Crystal; Space group; Method; Remark; Direct absorption onset at α = 1 μm⁻¹ [eV]; Calculated optical absorption onset relative to E_g [eV]; Direct absorption onset at α = 10 μm⁻¹ [eV]; α_direct at λ = 589 nm [per μm]; Ideal solar cell efficiency η (thickness L = 0.5 μm, direct absorption) [%]
monoclinic PdAu2F8; P21/c, No. 14; r2SCAN shifted to the HSE06 gap; -; 3.39; 0.04; 3.58; 0.00; 1.7
monoclinic FrH2Cl3; C2/c, No. 15; r2SCAN+rVV10 shifted to the HSE06 gap; -; 6.88; 0.31; 7.56; 0.00; 0.0
tetragonal NaHoCr2O8; I-4m2, No. 119; r2SCAN shifted to the HSE06 gap; 4f levels left out; 3.64; 0.16; 4.08; 0.00; 0.7
monoclinic Tl2CdUBr8; P2/m, No. 10; r2SCAN+U shifted to the HSE06 gap; -; 2.90; 0.17; 4.40; 0.00; 4.9
rhombohedral Ce2TeF4; R-3m, No. 166; r2SCAN+U shifted to the HSE06 gap; -; 2.86; 0.01; 3.79; 0.00; 6.1
monoclinic Ca5CdO6; C2/m, No. 12; r2SCAN shifted to the HSE06 gap; -; 4.91; 0.16; 5.52; 0.00; 0.0
monoclinic C9H14Cl6N2O4; P21, No. 4; r2SCAN+rVV10 shifted to the HSE06 gap; -; 5.76; 0.11; 6.47; 0.00; 0.0
TlPb2YCl8; P2/m; r2SCAN shifted to the HSE06 gap + SOC; -; 3.79; 0.35; 4.36; 0.00; 0.2